Formula & Symmetry & Theory & Volume [Å³ per atom] \\
\hline
ordered Hg$_{0.75}$Zn$_{0.125}$Cd$_{0.125}$Te & P1 & PBEsol & 33.7 \\